{"formula": "trigonal Lu6O6SeS2", "sg": "P-31m", "xc": "r2SCAN-L", "computed Eg^dir [eV]": 3.031}